DFT results

Compound & System & Functional & Remark & Result \\
\hline
fluorinated monoclinic HfO2(-111), with 18.3 F per nm² & reaction HfH3* + F* + SiH4(g) → HfH4* + SiH3F(g) at a top Hf atom (originally bonded to 6 F; already out on the surface, 6.3 Å from its lattice site), in a rebuilt form of the surface, 1.31 nm² cell & r2SCAN+rVV10 & not checked against measurements; includes a rearrangement of the surface; the last uptake includes an O atom's return to its site; the surface has many rebuilt forms, and lower ones may exist; the surface is metastable, as it has a lower form & reaction energy of the ligand's uptake 0.98 eV \\
amorphous oxide of In and Ga in the atomic ratio 2:1 & O atom (bonded to 3 In and 1 Ga at 1.88 to 2.33 Å), defect-free, melt-quenched sample 5 & HSE06 on r2SCAN geometries & such values missed their lab check; a learned potential made the glass & quadrupole coupling C_Q of ¹⁷O 2.23 MHz \\
N on Si's site with added H near the interface of SiO2 on Si0.75Ge0.25(001) strained to Si & 3.8 Å from interface 1 on the Si$_{0.75}$Ge$_{0.25}$ side & HSE & one site in one model; the passivant doesn't stay bonded at the defect; not checked against measurements & binding energy (positive if bound) relative to a free H atom (charge 0 before and after) 2.98 eV; binding energy (positive if bound) relative to a free H atom (Fermi level at the VBM of Si0.75Ge0.25) 2.98 eV; binding energy (positive if bound) relative to a free H atom (Fermi level at mid-gap of Si0.75Ge0.25) 2.96 eV; binding energy (positive if bound) relative to a free H atom (Fermi level at the CBM of Si0.75Ge0.25) 2.50 eV \\
monoclinic ZrO$_2$ & Zr-site Au, charge 0, spin 1/2, about C1 symmetry, nucleus: Zr with 7 O at 2.06 to 2.25 Å, 4.77 Å from the atom with the most spin & DD-PBE0 on HSE06 geometries & this charge is never the stable one & quadrupole coupling eQVzz/h of ⁹¹Zr -32.1 MHz; net spin on the atom (in its Voronoi cell) 0.001 electrons \\